the aqueous cleavage of the Si-H bond of SiHF2-H by F⁻, 3 further explicit waters, etchant at 1 mol/L, associative path
functional: ωB97M-V/SMD//B3LYP-D4
remark: this method missed its lab check
overall free-energy barrier ΔG‡ (25 °C, largest climb from the reactants or any earlier minimum): 94.6 kJ mol⁻¹
log₁₀(k_TST/s⁻¹) per bond (25 °C, [etchant] = 1 M): -3.8
log_10 of the per-bond second-order Eyring rate constant (M⁻¹ s⁻¹) at 25 °C in the dilute limit: -0.4

aqueous Ge-O scission with HF2⁻ as the etching species (Ge(OH)2F-OGe(OH)3 cluster for GeO2), 3 further explicit waters, etchant at 1 mol/L, an alternative to the lowest path found, associative path
functional: PBE0-D3(BJ)/SMD//B3LYP-D4
remark: this method missed its lab check
overall free-energy barrier ΔG‡ (25 °C, largest climb from the reactants or any earlier minimum): 45.4 kJ mol⁻¹

aqueous cleavage of the Si-C bond of Si(OH)3-CH2NH2 (a cluster model of a low-k film, as made or after a plasma) by water, 3 further explicit waters, in pure water, associative path
functional: DLPNO-CCSD(T)/CBS//B3LYP-D4 plus ωB97M-V/SMD solvation
remark: this method missed its lab check
overall free-energy barrier ΔG‡ (25 °C, largest climb from the reactants or any earlier minimum): 104.7 kJ mol⁻¹
log10 of the reaction rate per bond in 1/s from the Eyring equation for pure water at 25 °C: -5.6

F⁻-mediated hydrolysis of the Ge–Si linkage in the SiGe model compound Ge(SiH3)(OH)2-SiH3 under aqueous conditions, 3 further explicit waters, etchant at 1 mol/L, associative path
functional: ωB97M-V/C-PCM//B3LYP-D4
remark: this method missed its lab check; ωB97M-V's barriers for Ge and SiGe are far above those from measured etch rates
overall free-energy barrier ΔG‡ (25 °C, largest climb from the reactants or any earlier minimum): 121.5 kJ mol⁻¹
log₁₀(k_TST/s⁻¹) per bond (25 °C, [etchant] = 1 M): -8.5

the aqueous cleavage of the Si-N bond of Si(NHSiH3)3-NH2 (a cluster model of silicon nitride) by water (helped by acetic acid), 3 further explicit waters, etchant at 1 mol/L, an alternative to the lowest path found, associative path
functional: LC-ωPBE-D3(BJ)/SMD//B3LYP-D4
remark: this method missed its lab check; ωB97M-V's Si-N barriers are far below those from measured etch rates
overall free-energy barrier ΔG‡ (25 °C, largest climb from the reactants or any earlier minimum): 40.6 kJ mol⁻¹

Ge-Si bond oxidation in an aqueous medium with HO2⁻ as the oxidant (SiGe represented by a GeH2(SiH3)-SiH3 cluster), 3 further explicit waters, etchant at 1 mol/L, multistep oxidation
functional: ωB97M-V/SMD//B3LYP-D4
remark: this method missed its lab check; ωB97M-V's barriers for Ge and SiGe are far above those from measured etch rates
overall free-energy barrier ΔG‡ (25 °C, largest climb from the reactants or any earlier minimum): 44.2 kJ mol⁻¹
log₁₀(k_TST/s⁻¹) per bond (25 °C, [etchant] = 1 M): 5.0
log_10 of the per-bond second-order Eyring rate constant (M⁻¹ s⁻¹) at 25 °C in the dilute limit: 5.0

the aqueous cleavage of the Sc-O bond of Sc(OH)F(H2O)-OSc(OH)2(H2O) (a cluster model of Sc2O3) by HF, 3 further explicit waters, etchant at 1 mol/L, an alternative to the lowest path found, a path on which the metal first binds the new group
functional: PBE0-D3(BJ)/SMD//B3LYP-D4
remark: this method missed its lab check; the metal has fewer neighbors than in many solids, so may react far more easily than its film; the metal may hold too few waters; ωB97M-V's barriers on metals are below measured ones; forms with a further bridge, which can be much lower, were left out
overall free-energy barrier ΔG‡ (25 °C, largest climb from the reactants or any earlier minimum): 49.2 kJ mol⁻¹

aqueous reaction of HF with Si(NH2)F2–NH2 (a molecular model of silicon nitride) to cleave the Si–N linkage, 3 further explicit waters, etchant at 1 mol/L, associative path
functional: PBE0-D3(BJ)/SMD//B3LYP-D4
remark: this method missed its lab check; ωB97M-V's Si-N barriers are far below those from measured etch rates
overall free-energy barrier ΔG‡ (25 °C, largest climb from the reactants or any earlier minimum): 53.3 kJ mol⁻¹
log₁₀(k_TST/s⁻¹) per bond (25 °C, [etchant] = 1 M): 3.5

the aqueous cleavage of the Si-O bond of SiF3-OSi(OH)3 (a cluster model of SiO2) by two HF, 3 further explicit waters, etchant at 1 mol/L, its parts already together, an alternative to the lowest path found, associative path
functional: ωB97M-V/C-PCM//B3LYP-D4
remark: this method missed its lab check
overall free-energy barrier ΔG‡ (25 °C, largest climb from the reactants or any earlier minimum): 52.7 kJ mol⁻¹

hydrolytic cleavage of the silicon–oxygen bond of the SiO2 model compound Si(OH)2F-OSi(OH)3 facilitated by aqueous NH3, 3 further explicit waters, etchant at 1 mol/L, associative path
functional: ωB97M-V/SMD//B3LYP-D4
remark: this method missed its lab check
overall free-energy barrier ΔG‡ (25 °C, largest climb from the reactants or any earlier minimum): 42.1 kJ mol⁻¹
log₁₀(k_TST/s⁻¹) per bond (25 °C, [etchant] = 1 M): 5.4
log_10 of the per-bond second-order Eyring rate constant (M⁻¹ s⁻¹) at 25 °C in the dilute limit: 6.1

the aqueous cleavage of the B-O bond of B(OH)2-OSi(OH)3 (a cluster model of borosilicate glass) by H3PO4, 2 further explicit waters, etchant at 1 mol/L, associative path
functional: ωB97M-V/SMD//B3LYP-D4
remark: this method missed its lab check
overall free-energy barrier ΔG‡ (25 °C, largest climb from the reactants or any earlier minimum): 54.2 kJ mol⁻¹
log₁₀(k_TST/s⁻¹) per bond (25 °C, [etchant] = 1 M): 3.3
log_10 of the per-bond second-order Eyring rate constant (M⁻¹ s⁻¹) at 25 °C in the dilute limit: 3.3

the aqueous cleavage of the Hf-O bond of Hf(OH)3-OHf(OH)3 (a cluster model of HfO2) by HF2⁻ with NH4⁺, 3 further explicit waters, etchant at 1 mol/L, its parts already together, an alternative to the lowest path found, a path on which the metal first binds the new group
functional: ωB97M-V/C-PCM//B3LYP-D4
remark: this method missed its lab check; the metal has fewer neighbors than in many solids, so may react far more easily than its film; the metal may hold too few waters; ωB97M-V's barriers on metals are below measured ones; forms with a further bridge, which can be much lower, were left out
overall free-energy barrier ΔG‡ (25 °C, largest climb from the reactants or any earlier minimum): 110.0 kJ mol⁻¹

splitting of the silicon model compound SiH2(OH)-Si(OH)3 at the Si-Si bond by the HF2⁻ anion in water, 3 further explicit waters, etchant at 1 mol/L, an alternative to the lowest path found, associative path
functional: PBE0-D3(BJ)/SMD//B3LYP-D4
remark: this method missed its lab check
overall free-energy barrier ΔG‡ (25 °C, largest climb from the reactants or any earlier minimum): 89.8 kJ mol⁻¹

Si-C bond-breaking step in wet etching of low-k OSG (modeled by the Si(OH)3-CH3 cluster) by aqueous F⁻, 3 further explicit waters, etchant at 1 mol/L, associative path
functional: ωB97M-V/SMD//B3LYP-D4
remark: this method missed its lab check
overall free-energy barrier ΔG‡ (25 °C, largest climb from the reactants or any earlier minimum): 158.2 kJ mol⁻¹
log₁₀(k_TST/s⁻¹) per bond (25 °C, [etchant] = 1 M): -14.9
log_10 of the per-bond second-order Eyring rate constant (M⁻¹ s⁻¹) at 25 °C in the dilute limit: -14.9

aqueous cleavage of the Si-O bond of Si(OH)3-OPO(OH)2 (a cluster model of phosphosilicate glass) by water (helped by H3PO4), 3 further explicit waters, etchant at 1 mol/L, an alternative to the lowest path found, associative path
functional: PBE0-D3(BJ)/SMD//B3LYP-D4
remark: this method missed its lab check
overall free-energy barrier ΔG‡ (25 °C, largest climb from the reactants or any earlier minimum): 75.4 kJ mol⁻¹

B-O bond-breaking step in the etching of borosilicate glass by aqueous F⁻ (cluster model B(OH)2-OSi(OH)3), 3 further explicit waters, etchant at 1 mol/L, associative path
functional: LC-ωPBE-D3(BJ)/SMD//B3LYP-D4
remark: this method missed its lab check
overall free-energy barrier ΔG‡ (25 °C, largest climb from the reactants or any earlier minimum): 74.7 kJ mol⁻¹
log₁₀(k_TST/s⁻¹) per bond (25 °C, [etchant] = 1 M): -0.3